First-principles data

formula, space group, functional, average DOS within approximately ±0.2 eV of the Fermi level [states/eV per atom], average Fermi velocity [10⁵ m/s]
NbAsI, P3m1, PBE, 0.777, 3.603